Sr2Ir2GaGe (P4mm)
functional: HSE06
theoretical energy gap: 0.00 eV

In6ZnGeN8 (No. 111), on the lattice of Sc6ZnGeN8
functional: vdW-DF-C09
theoretical energy gap: 0.00 eV